Calculated properties

Task: estimate the DFT-PBEsol result for the band of the Si-O stretch of OH bonded to Hf and Si (one mode per cell) at the reacting site after the step Hf-O-H* + SiMe3(NMe2) → Hf-O-SiMe3* + HNMe2 (earlier: HfCl4 binds at O-H and loses Cl as HCl, then H2O replaces the grafted group's Cl with OH, releasing HCl (three times)) on hydroxylated α-cristobalite SiO2(101) (single silanols, 4.9 OH/nm²) (1.6 nm² cell) (remark: such values missed their lab check in r2SCAN+rVV10; another conformer than in r2SCAN+rVV10; the product may have lower forms).
Answer: vibrational frequency in the harmonic approximation 832 cm-1